Calculations on BaCaZr2O6 (No. 121) with DFT-r2SCAN (remark: doubtful: the result may have an error that comes from the set-up or the analysis) yield a mean electron effective mass of 1.28 electron masses.
Calculations on Y4Hf2TiSnO14 (C2/m) with DFT-r2SCAN yield a mean electron effective mass of 1.81 electron masses.
With DFT (LDA), we obtain for an ultrathin sheet of CdI2-type nickel(IV) oxide (2-layer) a mean electron effective mass of 0.91 electron masses.
Calculations on an ultrathin sheet of ordered Cd0.5Mg0.5Cl2 (No. 12) (2-layer) with PBE+D3(BJ) yield a mean electron effective mass of 0.44 electron masses.
With PBE+D3, we obtain for an ultrathin sheet of CdSnS2 (No. 160) (2-layer) a mean electron effective mass of 0.46 electron masses.
Calculations on WSSe (No. 160) with PBE+D3(BJ) yield a mean electron effective mass of 0.52 electron masses.
With DFT-PBEsol, we obtain for Y2ScAlO6 (No. 146) a mean electron effective mass of 1.09 electron masses.
Calculations on ordered GaAs0.75Sb0.25 (No. 25) with DFT-r2SCAN yield a mean electron effective mass of 0.04 electron masses.
Calculations on Sn3SiGe2O12 (No. 3) with DFT-PBE yield a mean electron effective mass of 0.45 electron masses.
With DFT-PBEsol, we obtain for YLaSiGeO7 (No. 1) a mean electron effective mass of 0.50 electron masses.
Calculations on Li2GaAlO4 (No. 12) with DFT-r2SCAN yield a mean electron effective mass of 0.47 electron masses.
With DFT (LDA), we obtain for a sheet of BiSb5Se3Te6 (Cm) (2 layers) a mean electron effective mass of 0.09 electron masses.